DFT results

HSE06 (partly with r2SCAN force constants) + T-matrix run on indium gallium zinc oxide [#160], Al_i, ordered structure, +3 charge state (remark: not checked against measurements; the defect's scattering is probably a little low; a charged defect's resonance can depend on the cell's size; the real, disordered material conducts heat much less well) finished: first (lowest) phonon-scattering resonance frequency, from phase shifts, whether sharp or broad = 1.6 THz